Compound	Symmetry	System	Functional	Remark	Result	measured
Al<sub>2</sub>PSb(11-20)	R3m	4.1 Å thick film	BEEF-vdW	-	E<sub>vac</sub> − E<sub>CBM</sub> 3.84 eV	-
Hg3TeSe2	Pm	-	r2SCAN	-	density 7.768 g/cm3; mean nearest-neighbour (NN) spacing 2.707 Å; length of lattice vector a 7.721 Å; lattice parameter b 4.474 Å; lattice parameter c 11.28 Å; lattice angle β of the conventional cell 103.2 deg	-
InGa<sub>2</sub>	Fd-3m	Hg<sub>In</sub>, 1-in-8 replacement	BEEF-vdW	doubtful	density of electronic states g(E) within roughly 0.4 eV on either side of the Fermi level 0.468 states/eV per atom	-
Cu<sub>2</sub>InAlSe<sub>4</sub>(100)	I-42m	11.3 Å thick film	vdW-DF2	doubtful: it includes the strain energy of another functional's geometry	specific surface energy 0.49 J/m2	-
LaFe<sub>4</sub>Cu<sub>3</sub>O<sub>12</sub>	Im-3	V<sub>Cu</sub><sup>0</sup>, 40 atoms/cell	HSE06	doubtful	total spin moment m<sub>s</sub> of the cell 27 μB; largest atomic spin magnetic moment 3.698 μB	-
U<sub>2</sub>W	I4/mmm	V<sub>U</sub><sup>0</sup>, 27-atom supercell, W-rich conditions	HSE06	doubtful: it includes the strain energy of another functional's geometry	formation enthalpy 2.62 eV	-
Sc<sub>5</sub>Sb<sub>4</sub>Se(100)	Immm	8.1 Å thick film	PBEsol	-	theoretical energy band gap 0.00 eV	-
BaIrRhCu	R3m	(11-20) surface, 8.7 Å film	r2SCAN	-	density of electronic states g(E) within roughly 0.2 eV on either side of the Fermi level 0.658 states/eV per atom; spin polarization around the Fermi energy -20.04 %; largest atomic spin magnetic moment 0.566 μB	-
RhCu<sub>5</sub>(010)	C2/m	7.3 Å thick film	r2SCAN	-	density of electronic states g(E) within roughly 0.2 eV on either side of the Fermi level 0.489 states/eV per atom	-
Lu<sub>5</sub>Tl<sub>3</sub>	P6<sub>3</sub>/mcm	O<sub>i</sub><sup>0</sup>, 32-atom supercell, Tl-rich conditions	PBEsol	-	formation enthalpy -5.68 eV	-
IrPtGe<sub>2</sub>	P2<sub>1</sub>/m	-	PBEsol	-	K<sub>0</sub> 185 GPa	-
HfSiO<sub>4</sub>	I4<sub>1</sub>md	-	SevenNet-l3i5 (machine-learned potential)	-	E<sub>form</sub> -2.91 eV atom⁻¹	HfSiO4 (hafnon (zircon structure), I41/amd): formation enthalpy = -2050.6 kJ/mol, or -3.5422 eV/atom (298 K, drop solution calorimetry)
La6RhSn2	P-62m	(10-10) surface, 14.7 Å film	SOGGA	doubtful: it includes the strain energy of another functional's geometry	specific surface energy 1.00 J/m2	-
Ta9Mo	C2/m	-	r2SCAN	-	theoretical energy band gap 0.00 eV	-
Co<sub>5</sub>B<sub>2</sub>Si	Fmmm	Ir<sub>Co</sub> (3-fold site), 1-in-20 replacement	HSE06	doubtful: the cell isn't fully relaxed	energy of substitution -0.69 eV	-
Ti<sub>3</sub>Mo<sub>2</sub>	-	film, in (0001) orientation,, thickness ≈ 9 Å, indexed as {111} in the underlying cubic cell	HSE06	-	density of electronic states g(E) within roughly 0.2 eV on either side of the Fermi level 0.898 states/eV per atom	-